Mn at the Ru(0001)/TiN(111) coincidence interface with Ti-terminated TiN, most stable site, one solute atom per 1.01 nm², matched at 16:13 surface cells, rotated by 13.9°, TiN strained by 0.3% and 0.3% / r2SCAN meta-GGA (remark: an idealized interface, with no sites tried inside the TiN) / shortest Mn-Ru distance from the solute: 2.56 Å / Bader charge of the Mn solute: 0.71 e / Hirshfeld magnetic moment on the Mn solute atom: 3.10 μB / Voronoi atomic volume of segregated Mn: 13.3 Å³
an extra Ga atom in hydrogenated amorphous silicon carbonitride (SiCN:H) with 21% H, Fermi level at mid-gap / r2SCAN+rVV10 on r2SCAN geometries (remark: not checked against measurements; the glass is a bond-switching model; no lower charge was tried; the guest binds to a flaw of the glass in some cells) / charge state with the lowest formation energy: 0.00 e
reaction Rh(C2H4)2(acac)* → Rh(C2H4)(acac)* + C2H4* on Rh(211), acac: acetylacetonate / r2SCAN+rVV10//rev-vdW-DF2 (remark: this method puts whole depositions too far uphill; the slab's lower magnetic state isn't used) / reaction energy at infinite separation of the adsorbed species: -1.57 eV
MoP in P-6m2, freestanding 3.08-nm-thick (10-10)-oriented thin film, 22 atomic layers, unlike faces with the top one P-terminated, 300 K, current along [1-210] / PBEsol + non-self-consistent spin-orbit coupling on rescaled r2SCAN geometries (remark: not checked against measurements) / ballistic electrical conductance per unit transverse length: 21.4 G₀/nm / area-normalized ballistic conductance: 0.543 ×10¹⁵ S/m² / per-area ballistic conductance ratio (G/A)/(G/A)_bulk: 0.865 / fraction of bulk conductivity at the same constant scattering time: 0.704
amorphous HfO2 with 6.7 OH per 100 Å² of surface, reaction Hf(NMe2)4 → HfC8H24N4(H)* (in which the surface's O-H bond parts, with what it took from the surface in brackets; Hf(NMe2)4 = tetrakis(dimethylamido)hafnium) at a full inhibitor layer of benzenethiol (bound by PhSH + OH* → C6H5S* + H2O; 4.2 per nm²), 1.19 nm² cell / r2SCAN+rVV10 (remark: an unconfirmed saddle; one patch of a glass that a learned potential made; other bonds change too) / transition-state Bader charge of the reacting O atom: -1.31 e / transition-state Bader charge of the reacting H atom: 0.58 e / transition-state Bader charge of the reacting N atom: -1.20 e
Mo(CO)(NO)(a) → Mo(CO)(a) + NO(a) on the molybdenum (111) surface / r2SCAN+rVV10//rev-vdW-DF2 (remark: this method puts whole depositions too far uphill) / reaction energy at infinite separation of the adsorbed species: 0.27 eV
AlN in P6_3mc, Al-site Sn at an IDB* on the (10-10) plane, charge +1 / r2SCAN meta-GGA / Bader charge of Sn at the site nearest the fault plane: 2.06 e / nearest-neighbor distance of Sn on the site nearest the fault plane: 2.012 Å / Bader charge of Sn far from the fault: 2.06 e / nearest-neighbor distance of Sn far from the fault: 2.027 Å
bare rutile TiO2(110), ordered monolayer of the thiol C18H38S (R-SH → RS* + H*, R = octadecyl, H* on a surface anion), 5.23 molecules per nm², 2 per cell / optB88-vdW on rev-vdW-DF2 geometries (remark: not checked against measurements; sensitive to the slab's thickness; not every molecule is bonded to the surface; protons moved, so the layer isn't quite the equation's product) / reaction energy per molecule relative to the uncoated surface and gas-phase molecules (negative = favorable): -2.78 eV
clean W(110), surface W atom (bonded to 10 W, and to C and Pt of the adsorbate; 0.1 Å above the adsorbate-free surface's top heavy atom) beside reacted Pt(MeCp)Me3 (split into C8H13Pt (on W) and CH3 (on W)), coverage 0.88 per nm² / r2SCAN ΔSCF on r2SCAN+rVV10 geometries (remark: its lab check passed, but had no case like this; other products may be lower) / binding energy of the W 4f7/2 photoemission line (zero at the Fermi level, calibrated using one measured line): 31.45 eV / binding energy offset of the tungsten 4f7/2 photoemission peak from the substrate's own peak: 0.06 eV / initial-state contribution to the W 4f7/2 core-level shift relative to the substrate peak: 0.22 eV / final-state component of the W 4f7/2 CLS (referenced to the substrate line): -0.16 eV
C2H5(ads) → CH3(ads) + CH2(ads) on mixed-terminated (Al/Sc) Al3Sc(111) / harmonic transition-state theory on optB88-vdW//rev-vdW-DF2 (remark: the same calculation in rev-vdW-DF2 missed its lab check on barriers) / log10 of the rate constant of the forward reaction in s⁻¹ at 200 °C: -4.6 / log10 of the rate constant of the forward reaction in s⁻¹ at 300 °C: -1.5 / log10 of the rate constant of the forward reaction in s⁻¹ at 400 °C: 0.8 / 300 °C reverse rate constant per site at unit coverages, log10(k/s⁻¹): -5.0
4H-SiC, vacancy–phosphorus defect pair (V_C–P_Si), 4H polytype, charge +1, on the C site with 4 Si at 1.88 to 1.90 Å and the Si site with 4 C at 1.89 to 1.90 Å / r2SCAN meta-GGA (remark: such values missed their lab check; the frozen core may make Si's shifts 10 to 20% too large) / initial-state contribution to the Si 2p XPS binding-energy shift from the pristine crystal, averaged over 3 atoms 2.4 Å from the defect centre: 0.91 eV / initial-state contribution to the Si 2p XPS binding-energy shift from the pristine crystal, averaged over 3 atoms 3.2 Å from the defect centre: 0.40 eV
rutile SnO2 in P42/mnm, Zn on Sn's site, in its lowest form at each charge / DD-r2SCAN (remark: the supercell may bias an open shell's anisotropy; not checked against measurements) / min eig(Pij), elastic dipole tensor, q = -1, EF − E_VBM = 0 (positive for expansion): 1.3 eV / intermediate principal value of the elastic dipole tensor (positive = expansive) for charge state -1, Fermi level at the VBM: 1.8 eV / largest elastic dipole eigenvalue at charge -1, Fermi energy at the valence-band maximum (positive if the lattice expands): 7.4 eV
Sc-substituted wurtzite GaN (25% cation-site substitution), (0001) film at +2% biaxial strain, one quasi-random Ga36Sc12N48 cell, uniform polarization reversal through the layered hexagonal structure / r2SCAN meta-GGA (remark: not checked against measurements) / switching barrier Eb: 288.3 meV per formula unit / energy difference between the reversed and initial states at fixed dopant positions: 2.5 meV per formula unit
amorphous form of InGaZnO4, In atom (bonded to 6 O at 2.09 to 2.38 Å), defect-free, quenched sample 2 / HSE06 on r2SCAN geometries (remark: such values missed their lab check, which had only other elements; a learned potential made the glass) / ¹¹⁵In quadrupolar coupling constant C_Q: 203 MHz
rhombohedral Bi2Te3, copper in an interstitial position (Cu_i) / HSE06 hybrid DFT / shortest Cu–Te bond length, q = +1: 2.59 Å
Cu in Fm-3m, in uniaxial strain normal to (100), lateral lattice held / r2SCAN meta-GGA / length of the most stretched Cu–Cu bond at 0% tensile strain: 2.527 Å / length of the most stretched Cu–Cu bond at 1.2% tensile strain: 2.542 Å / length of the most stretched Cu–Cu bond at 3% tensile strain: 2.565 Å / length of the most stretched Cu–Cu bond at 6% tensile strain: 2.604 Å / length of the most stretched Cu–Cu bond at 9% tensile strain: 2.643 Å / length of the most stretched Cu–Cu bond at 12% tensile strain: 2.683 Å
the reaction cyclo[CH(O)CHCHCHCHCH]* → cyclo[CCHCH(O)CHCHCH]* + H* on Ir(111) / RPBE//rev-vdW-DF2 (remark: not checked against measurements) / reaction energy at infinite separation of the adsorbed species: 0.60 eV
clean Mo(110) vs. amorphous Ta2O5 with 4.7 OH/nm², initial uptake of MoCl5 after the inhibitor butylphosphonic acid (100 Pa; a full layer wherever it stays), precursor at 10 Pa / transition-state theory on optB88-vdW//r2SCAN+rVV10 (no better than guessing on published processes) (remark: r2SCAN+rVV10 missed its lab check on sticking probabilities; first steps on ideal surfaces, not a film's selectivity; one patch of a glass that a learned potential made; the limits are for a further step that takes 1 s or no time; the slab has a lower form; this approach missed its lab check on selectivity; uptake on Ta2O5 may be too high) / lower limit of log10 r_uptake(Mo(110)) − log10 r_uptake(Ta2O5) at 250 °C: -18.8 / log10(uptake rate on Mo(110) / uptake rate on Ta2O5) at 250 °C, upper limit: 20.0
the gas-phase reaction SiCl4(NCMe) → SiCl4 + MeCN, NCMe: acetonitrile / PBE0-D3(BJ) (remark: not checked against measurements; a ligand is only loosely held) / bond-breaking enthalpy at 298 K: 7.3 kJ/mol / reaction entropy at 298 K and 1 bar: 103 J/(mol K)
Ge in P6_3/mmc, Ti_Ge at the (0001) I3 (T2) stacking fault, charge 0 / r2SCAN (VASP) (remark: not checked against measurements) / segregation energy at the site closest to the fault plane (negative = bound): 0.089 eV / segregation energy at the lowest-energy site near the fault (negative = bound): 0.073 eV / change in fault energy per 1% of sites, estimated for a dilute random solid solution: 8.6 mJ/m²
ZrCl4 adsorbed on GaN(0001) with OH on 3/4 of the top Ga atoms and H2O on the remaining 1/4, coverage 0.95 per nm², intact / r2SCAN+rVV10 (remark: not checked against measurements; partly dissociated, with a bond stretched by over 18%; the slab has an unscreened polarization field; the surface is metastable, as it has a lower form; at best metastable, as a reacted form is lower in r2SCAN+rVV10) / adsorption energy, negative when adsorption is favourable: -1.93 eV
bare (0001) surface of α-Al2O3, ordered monolayer of the phosphonic acid C11H25O3P (R-PO(OH)2 → RPO3H* + H*, R = undecyl, H* on a surface anion), 2.56 molecules per nm², 1 per cell / rev-vdW-DF2 (remark: this kind of calculation missed its lab check; protons moved, so the layer isn't quite the equation's product; includes a rearrangement of the surface) / monolayer thickness d between the uppermost atoms of the uncoated substrate and of the molecules, neglecting H: 10.1 Å
neutral B atom interacting with a neutral Lu atom in vacuum, lowest electronic state found, relative to the separate atoms / scalar-relativistic MP2 (remark: not checked against measurements) / interatomic potential at 0.5 Å: 552.0 eV / interatomic potential at 0.6 Å: 308.9 eV / interatomic potential at 0.7 Å: 181.6 eV / interatomic potential at 0.8 Å: 108.0 eV / interatomic potential at 0.9 Å: 64.13 eV / interatomic potential at 1 Å: 38.21 eV
gas-phase abstraction Ru(dmpd)2 + CH3 → Ru(CH3C(CH2)CHC(CH2)CH2)(dmpd) + CH4, dmpd: 2,4-dimethylpentadienyl / r2SCAN-D4//ωB97X-D3(BJ) (remark: the same calculation in ωB97M-V missed its lab check on transition metals' reaction enthalpies) / molar reaction enthalpy ΔrH at T = 298 K: -35.9 kJ/mol